Formula & Symmetry & Case & Method & Remark & Result \\
\hline
pristine Ru(0001) & - & reaction [C3H8N]* + HfCp(NMe2)3 → NMe2* + [C3H8N]Hf(C5H5)(NMe2)2* (HfCp(NMe2)3 = (cyclopentadienyl)tris(dimethylamido)hafnium) at a full inhibitor layer of trimethylamine (bound by NMe3 → C3H8N* + ½ H2; 3.2 per nm²), supercell area 1.57 nm², p_gas = 10 Pa & transition-state theory on optB88-vdW//r²SCAN+rVV10 & not checked against measurements; an unconfirmed saddle; with estimated vibrations & log10 of the rate constant of the reaction from the adsorbed state in s⁻¹ (250 °C) -13.1 \\
(010) facet of YF3 & - & reaction Y* + 3 F* + TMEDA(g) → Y vacancy + YF3(TMEDA)(g) (TMEDA = tetramethylethylenediamine) at a top Y atom (originally bonded to 8 F), 1.66 nm² surface cell & RPBE//r²SCAN+rVV10 & not checked against measurements & overall reaction energy per atom removed 2.01 eV \\
amorphous In-Ga-Zn oxide (In:Ga:Zn = 3:2:1) & - & In atom (bonded to 5 O; 2.99 Å from the defect) at an O vacancy (charge +2; the missing O was bonded to 2 In and 1 Ga; nearest metals In at 2.2 Å, Ga at 2.3 Å, In at 2.6 Å, In at 3.0 Å and Ga at 3.4 Å) & HSE06 on r²SCAN geometries & such values missed their lab check, which had only other elements; a learned potential made the glass & quadrupole coupling C_Q of ¹¹⁵In 201 MHz \\
amorphous In-Zn oxide (In:Zn = 2:1) & - & O atom (of a hydroxyl; neighbours In at 2.19 Å (which has 5 O), In at 2.25 Å (6 O), In at 2.42 Å (6 O); H at 0.979 Å; 0.98 Å from the defect) at an O vacancy holding two H (charge +2; as one H on metal and a hydroxyl; the missing O was bonded to 4 In; nearest metals In at 2.1 Å, In at 2.2 Å, In at 2.7 Å, In at 3.1 Å and In at 3.5 Å) & LAK on r²SCAN geometries & such values missed their lab check; a learned potential made the glass & quadrupole coupling C_Q of ¹⁷O -6.59 MHz; field-gradient asymmetry η 0.56 \\
amorphous In-Zn oxide (In:Zn = 1:2) & - & O atom (bonded to 2 In and 2 Zn; to 1 In and 3 Zn without the defect; 2.27 Å from the defect) at an O vacancy (charge +2; the missing O was bonded to 4 In; nearest metals In at 2.1 Å, In at 2.2 Å, In at 2.4 Å, In at 2.8 Å and Zn at 3.0 Å) & DFT (r2SCAN) & not checked against measurements; a learned potential made the glass; includes a lasting rearrangement of the glass; without the cell's charged background, about 0.2 eV higher per unit of positive charge; with the core hole its sign may differ & initial-state O 1s binding-energy shift (relative to its element's mean in the defect-free film) -0.18 eV; initial-state O 1s binding-energy shift (relative to the same atom without the defect) -0.04 eV \\
gas-phase ion-pair formation e⁻ + HfCl3(NMe2) → HfCl2(NMe2)⁺ + Cl⁻ + e⁻ & - & - & B2GP-PLYP-D3(BJ)//ωB97X-D3(BJ) & not checked against measurements & thermochemical threshold energy at 0 K 8.58 eV \\
the aqueous cleavage of the Ge-Si bond of Ge(OSiH3)3-SiH3 (a cluster model of SiGe under its native oxide) by F⁻ & - & 3 further explicit waters, etchant at 1 mol/L, associative path & LC-ωPBE-D3(BJ)/SMD//B3LYP-D4 & this method missed its lab check; B3LYP-D4 and ωB97M-V disagree, so the saddle may be misplaced; ωB97M-V's barriers for Ge and SiGe are far above those from measured etch rates & Gibbs energy barrier at 25 °C (largest rise from the reactants or any minimum reached first) 181.5 kJ/mol; log10 of the Eyring rate per bond in s⁻¹ (25 °C, 1 mol/L of etchant) -19.0 \\
perovskite SrTiO3 & - & (111) film clamped to the lattice of CaRuO3, space group P-1 & r²SCAN+rVV10 & not checked against measurements & computed band gap 2.36 eV \\
amorphous SiO2 with 4.1 Si-CH3 per nm² & - & O atom (bonded to C and Hf; one of 3 alike) of intact adsorbed Hf(OMe)4, coverage 0.69 per nm² & r²SCAN+rVV10 & one small patch, and a learned potential made the glass & bond length O-C 1.40 Å; bond length O-Hf 1.91 Å; height above the adsorbate-free surface's top heavy atom 0.0 Å \\
gold (Au) & Fm-3m, No. 225 & Au-site Pb at the (111) ISF & r²SCAN (VASP) & this method missed its lab check & change in the fault energy per 1% of sites (estimated for a dilute random solution) -3.4 mJ/m² \\
splitting of Mo(PF2)2(PF3)* into co-products Mo(PF2)(PF3)* and PF2* on the (110) face of molybdenum & - & - & optB88-vdW//rev-vdW-DF2 & this method puts whole depositions too far uphill; a ligand is bound by another atom than usual & reaction energy (each species adsorbed separately) -0.04 eV \\
nitrogen–tellurium neutral-atom pair in isolation & - & most stable electronic state found, E = 0 for the dissociated atoms & scalar-relativistic r²SCAN & not checked against measurements & interaction energy (1.6 Å apart) -1.207 eV; interaction energy (1.8 Å apart) -2.787 eV \\
corundum (aluminum oxide) & - & Vac_Al, charge -1, spin 1, about C1 symmetry, nucleus: Al with 6 O at 1.82 to 1.97 Å, 1.93 Å from the atom with the most spin & DD-PBE0 on HSE06 geometries & - & quadrupole coupling eQVzz/h of ²⁷Al 3.10 MHz; net spin on the atom (in its Voronoi cell) -0.007 electrons \\
Si3Ge (P-4m2) with In on 1.04% of the Si sites (3.8×10²⁰ cm⁻³) & - & ordered alloy, periodic array of neutral dopants, site beside 2 Si and 2 Ge, at the undoped r2SCAN lattice, site symmetry mm2, no spin-orbit coupling & LAK on r²SCAN geometries & the same calculation in HSE06 missed its lab check; another form is close in energy, and other methods may prefer it & optical effective mass (undoped host with as many holes in rigid bands) 0.340 m_e; unscreened plasma energy (undoped host with as many holes in rigid bands) 1.24 eV \\
the gas-phase dissociative ionization e⁻ + Sb(vinyl)3 → Sb(vinyl)2 + C2H3⁺ + 2 e⁻ & - & - & CCSD(T)//ωB97X-D3(BJ) & not checked against measurements & thermochemical threshold energy at 0 K 11.36 eV \\
SrTiO3 perovskite with 2 N on O sites and 1 oxygen vacancy per 4 f.u. & - & lowest-energy configuration found, zero stress, space group P1, pseudocubic axes with a ≤ b ≤ c & DFT (LDA) & not checked against measurements; the cell is polar, so this may be a frozen ferroelectric's response; omits the quantum motion that keeps real SrTiO3 non-polar; includes local shifts around the defects & ionic polarization from formal charges 9.0 μC/cm² \\
non-crystalline HfO2 with 6.7 surface OH groups per square nanometer & - & reaction O-[C3H9Si]* + HfI4 → O-HfI3* + [C3H9Si]I at a full inhibitor layer of (dimethylamino)trimethylsilane (bound by SiMe3(NMe2) + H* → SiC3H9* + C2H7N; 2.5 per nm²), 1.19 nm² supercell & rev-vdW-DF2//r²SCAN+rVV10 & not checked against measurements; from a constrained structure, not a true saddle; one patch of a glass that a learned potential made & transition-state energy (relative to the separated reactants) 0.28 eV; activation barrier (from the adsorbed state) 0.82 eV \\
bare, unpassivated (110) RuAl & - & surface Ru atom (bonded to H, 6 Al and 4 Ru; level with the adsorbate-free surface's top heavy atom) beside reacted (benzene)(1,3-cyclohexadiene)ruthenium (split into C12H13Ru (on Al and Ru) and H (on Ru)), 1.00 nm⁻² coverage & PBEsol ΔSCF on r²SCAN+rVV10 geometries & its lab check passed, but had no case like this; other products may be lower & core-level Ru 3d5/2 binding-energy shift (relative to the substrate's own line) -0.05 eV \\
bare Ru(0001) versus amorphous HfO2 with 6.7 OH per nm² & - & initial uptake of bis(ethylcyclopentadienyl)ruthenium after the inhibitor acetylacetone (enol) (100 Pa; a full layer wherever it stays), precursor at 10 Pa & transition-state theory on optB88-vdW//r²SCAN+rVV10 (no better than guessing on published processes) & r2SCAN+rVV10 missed its lab check on sticking probabilities; first steps on ideal surfaces, not a film's selectivity; one patch of a glass that a learned potential made; this approach missed its lab check on selectivity; uptake on HfO2 is rough; uptake on Ru(0001) is rough & log10 of the uptake rate on Ru(0001) over that on HfO2 (150 °C) 39.7; log10 of the uptake rate on Ru(0001) over that on HfO2 (250 °C) 31.8; log10 of the uptake rate on Ru(0001) over that on HfO2 (350 °C) 26.7 \\
aluminum nitride (AlN) & - & Mo_Al, q = +1, 2 unpaired spins & DFT (r2SCAN) & - & displacement of Mo from the lattice site 0.16 Å \\
zinc(II) oxide (ZnO) & - & (N_O–H_i) defect complex, Cs-symmetric defect, net charge 0 & PBEsol at r²SCAN's lattice & - & distance H···O (to the nearest acceptor that the defect's H faces) 2.289 Å; bond length N-H (at the defect) 1.045 Å \\
reaction Ir(MeCp)(chd)* + H* → Ir(chd)* + MeCpH* on Ir(111) & - & MeCpH: 1-methylcyclopentadiene, chd: 1,3-cyclohexadiene & harmonic transition-state theory on optB88-vdW//rev-vdW-DF2 & the same calculation in rev-vdW-DF2 missed its lab check on barriers; only an estimate, as no saddle converged & log10 of the forward rate constant in s⁻¹ (200 °C, per site at unit coverages) 1.5; log10 of the forward rate constant in s⁻¹ (300 °C, per site at unit coverages) 3.4; log10 of the forward rate constant in s⁻¹ (400 °C, per site at unit coverages) 4.8; log10 of the backward rate constant in s⁻¹ (300 °C, per site at unit coverages) -17.1 \\
decomposition of chemisorbed or physisorbed Al(C2H5)3Cl to surface-bound Al(C2H5)3 and Cl on Al/Co-terminated CoAl(110) & - & - & harmonic transition-state theory on r²SCAN+rVV10//rev-vdW-DF2 & the same calculation in rev-vdW-DF2 missed its lab check on barriers; the slab's lower magnetic state isn't used & log10 of the forward rate constant in s⁻¹ (200 °C) 12.4; log10 of the forward rate constant in s⁻¹ (300 °C) 12.4; log10 of the forward rate constant in s⁻¹ (400 °C) 12.5; log10 of the backward rate constant in s⁻¹ (300 °C, per site at unit coverages) 8.6 \\
Pt vacancy on Al-terminated fluorite PtAl2(111) & - & bulk-truncated surface, most stable termination & RPBE & the same calculation in r2SCAN missed its lab check on pure metals' adatoms & migration barrier 1.96 eV; activation energy of diffusion, formation plus migration (stoichiometric crystal at 300 °C) 3.42 eV \\